compound; space group; functional; net magnetization [μB per atom]
Co-Pt compound CoPt2; Cmcm; r2SCAN; 0.97
yttrium thorium arsenide (YThAs2); I41/amd; r²SCAN+rVV10; 0.00